DFT results

PBE0 predicts that the xenotime YPO<sub>4</sub> (110) surface [I4<sub>1</sub>/amd, tetragonal] (4.9 Å film) has a conduction band minimum below the vacuum level of 2.06 eV.
PBEsol gives the (10-10) surface of TiTaC2 [R-3m] (3.6 Å film) a workfunction of 3.73 eV.
HSE06@PBE gives Sb substituting for Se in Mg3SSe2 [I-4m2] (10% Sb) a calculated max. energy gap near E<sub>F</sub> of 1.489 eV, a calculated HOMO-LUMO energy gap ΔE<sub>HL</sub> of 1.158 eV, a net spin magnetization integrated over the cell of 1 Bohr magnetons and a maximum site-projected spin moment of 0.245 Bohr magnetons.
r2SCAN predicts that a neutral N vacancy defect (VN) (next to 1 In and 5 Sc) in ordered Sc<sub>0.75</sub>In<sub>0.25</sub>N [I4/mmm, tetragonal] (40-atom cell) has a calculated max. energy gap near E<sub>F</sub> of 0.804 eV and a calculated HOMO-LUMO energy gap ΔE<sub>HL</sub> of 0.000 eV.
Experimentally, In2S3 (β, I41/amd) has a band gap of 2.0 eV. HSE06 predicts that In2S3 [R-3c] has a calculated band gap of 1.25 eV.
LDA predicts that CuAl3 [R-3m] (remark: doubtful) has a Fermi-surface average of v<sub>F</sub> of 10.28 10⁵ m/s.
rev-vdW-DF2 predicts that a nanosheet of AgBiPCl [R3m, rhombohedral] (2 layers) (remark: doubtful) has a workfunction of 3.79 eV.
PBEsol gives Pt substituting for Ir in TaIrSi [Pnma] (1 in 8) a DOS within ~0.4 eV of E<sub>F</sub> of 0.330 states/eV per atom.
PBE gives Si<sub>2</sub>CGe [R3m, rhombohedral] a DOS within ~0.4 eV of E<sub>F</sub> of 0.210 states/eV per atom.
PBEsol predicts that a neutral Sc vacancy defect (VSc) (site 2 of 2) in GeSc<sub>4</sub>Te<sub>7</sub> [P-3m1, trigonal] (36-atom cell) (remark: doubtful: the moment doesn't fit the electron count, so bands are partly filled on this k-mesh) has a net spin magnetization integrated over the cell of 0.751 Bohr magnetons and a maximum site-projected spin moment of 0.117 Bohr magnetons.
WC predicts that the ordered Ta<sub>0.5</sub>Nb<sub>0.5</sub>N (100) surface [Imm2, orthorhombic] (5.9 Å film) (remark: doubtful: it includes the strain energy of another functional's geometry) has an E<sub>surf</sub> of 3.42 J m-2.
PBEsol predicts that a (001)-oriented film of PbSe (about 9 Å thick) has a conduction band minimum below the vacuum level of 3.83 eV.
HSE06+D3(BJ) gives a neutral Sn vacancy defect (VSn) (site 4 of 4) in SnC [P6<sub>3</sub>mc, hexagonal] (48-atom cell) (remark: doubtful) a net spin magnetization integrated over the cell of 4 Bohr magnetons.
PBE predicts that the Ni<sub>2</sub>Cu<sub>3</sub> (10-11) surface [R-3m, rhombohedral] (8.6 Å film) has a workfunction of 4.68 eV.
rev-vdW-DF2 gives a sheet of GeTiO3 [R-3] (2 layers) a conduction band minimum below the vacuum level of 4.12 eV.
SevenNet-l3i5+D3(BJ) (machine-learned potential) gives a nanosheet of WMoS<sub>2</sub>Se<sub>2</sub> [Pm, monoclinic] (2 layers) a cleavage energy E<sub>cl</sub> of 0.55 J m-2.